Computed values

TiMnGa$_2$ [Pmmm, orthorhombic]
functional: LDA
remark: doubtful: it includes the strain energy of another functional's geometry
formation energy from the elements: -0.24 eV/atom

Ba$_5$CdO$_6$ [Pmmm, orthorhombic]
functional: PBEsol
remark: doubtful
formation energy from the elements: -2.33 eV/atom

NaLiNb2Br12 [Pc]
functional: MACE-MPA-0+D3(BJ) (machine-learned potential)
formation energy from the elements: -1.32 eV/atom

CoFe [P$\bar{6}$m2, hexagonal]
functional: SevenNet-0 (machine-learned potential)
formation energy from the elements: -0.09 eV/atom

wurtzite ZnTe
functional: TPSS
remark: doubtful: it includes the strain energy of another functional's geometry
formation energy from the elements: -0.40 eV/atom
experiment: ZnTe (F-43m): formation enthalpy = -28.1 kcal/mol (298 K)

Ga$_4$As$_3$Sb [Pmm2, orthorhombic]
functional: r2SCAN
formation energy from the elements: -0.38 eV/atom

As$_2$S$_3$, freestanding sheet
functional: PBE
formation energy from the elements: -0.13 eV/atom

WCr$_2$Si$_6$ [C222, orthorhombic]
functional: r2SCAN
remark: doubtful: it includes the strain energy of another functional's geometry
formation energy from the elements: -0.22 eV/atom

β-Ge$_3$N$_4$ [P6$_3$/m, hexagonal]
functional: r2SCAN
remark: doubtful: it includes the strain energy of another functional's geometry
formation energy from the elements: -0.17 eV/atom
experiment: Ge3N4 (phase not stated): formation enthalpy = -15.1 kcal/mol (298 K)

Al7GaP2As6 [Imm2]
functional: PBEsol
formation energy from the elements: -0.44 eV/atom

SrAg$_2$Si$_2$ [I4/mmm, tetragonal]
functional: PBEsol
remark: doubtful: it includes the strain energy of another functional's geometry
formation energy from the elements: -0.39 eV/atom

Mn$_2$Sb [P4/nmm, tetragonal]
functional: PBEsol
remark: not the ground state
formation energy from the elements: 0.12 eV/atom
experiment: formation enthalpy = -7.8 kcal/mol (298 K)

Hf2CoNi3Si4 [C222]
functional: LDA
remark: doubtful: it includes the strain energy of another functional's geometry
formation energy from the elements: -0.83 eV/atom

Cs$_2$PbSnI$_4$Br$_2$ [Pmmm, orthorhombic]
functional: r2SCAN
remark: doubtful: it includes the strain energy of another functional's geometry
formation energy from the elements: -1.33 eV/atom

Ti2N2O [Cmc21]
functional: PBEsol
formation energy from the elements: -1.91 eV/atom

HgZnSnSeS$_3$ [P1, triclinic]
functional: PBEsol
formation energy from the elements: -0.43 eV/atom

Zn$_3$CoBr$_8$, freestanding sheet
functional: PBEsol
formation energy from the elements: -0.82 eV/atom

ZrTiSi2 [P21/m]
functional: revPBE
remark: doubtful: it includes the strain energy of another functional's geometry
formation energy from the elements: -0.78 eV/atom

CaZnCd$_2$O$_4$ [P$\bar{4}$2m, tetragonal]
functional: vdW-DF2
formation energy from the elements: -1.93 eV/atom

InGaSe2 [P63mc]
functional: PBE+D3(BJ)
formation energy from the elements: -0.49 eV/atom

HfZrSi2O8 [I-4m2]
functional: PBE
formation energy from the elements: -3.19 eV/atom

HfTiGe$_2$ [Amm2, orthorhombic]
functional: LDA
remark: doubtful: it includes the strain energy of another functional's geometry
formation energy from the elements: -0.54 eV/atom

Ti2GeSiO8 [C2]
functional: MACE-MPA-0 (machine-learned potential)
formation energy from the elements: -2.76 eV/atom

ZrTiSi$_4$ [F222, orthorhombic]
functional: r2SCAN
remark: doubtful: it includes the strain energy of another functional's geometry
formation energy from the elements: -0.48 eV/atom

CoNiGeSi [Pmm2, orthorhombic]
functional: PBE
remark: doubtful: it includes the strain energy of another functional's geometry
formation energy from the elements: -0.26 eV/atom

TiNbGeSi$_3$ [C222, orthorhombic]
functional: PBEsol
formation energy from the elements: -0.60 eV/atom

TiSiN$_2$O [Cc, monoclinic]
functional: r²SCAN+rVV10
remark: doubtful: it includes the strain energy of another functional's geometry
formation energy from the elements: -1.94 eV/atom

La$_3$SeS$_2$ [Immm, orthorhombic]
functional: PET-OMAD-S (machine-learned potential)
formation energy from the elements: -2.00 eV/atom

MgCo$_6$Si$_2$Ge$_4$ [P$\bar{6}$m2, hexagonal]
functional: PBEsol
formation energy from the elements: -0.39 eV/atom

Sc$_2$TaNbO$_8$ [P2, monoclinic]
functional: PBE
formation energy from the elements: -3.16 eV/atom

MnTaO$_4$ [C2/m, monoclinic]
functional: PBEsol
formation energy from the elements: -2.44 eV/atom

BiBr3 [C2/m]
functional: PET-OMAD-S (machine-learned potential)
remark: doubtful: it includes the strain energy of another functional's geometry
formation energy from the elements: -0.88 eV/atom
experiment: BiBr3 (P21/c): formation enthalpy = -0.7154 eV/atom (298 K)